Simulation summary

When monoclinic Ba2BiSbO6 is calculated with DFT (r2SCAN), the principal EFG component V_zz at the Ba site is -3.91 ×10²¹ V/m², the barium electric field gradient (EFG) asymmetry parameter is 0.67, the magnitude of the Ba quadrupole coupling constant is 22.3 MHz, the position of the highest-frequency peak in the barium NQR spectrum is 11.9 MHz, the principal EFG component V_zz at the Bi site is -0.72 ×10²¹ V/m² and the bismuth electric field gradient (EFG) asymmetry parameter is 0.40.
When Y2NiGe6 in Cmmm is calculated with DFT (r2SCAN), the real part of the relative permittivity at 633 nm is -2.4 and the dielectric loss factor ε″ at 633 nm wavelength is 23.